[r²SCAN] N dangling bond (backed by two Si) near the interface of SiO2 on Si3N4 (model 2), 1.6 Å deep in a-Si3N4, measured from interface 2 (remark: one site in one model; one charge is only metastable; the same calculation in HSE06 missed its lab check): (+1/0) charge transition level above the a-Si3N4 VBM = -1.33 eV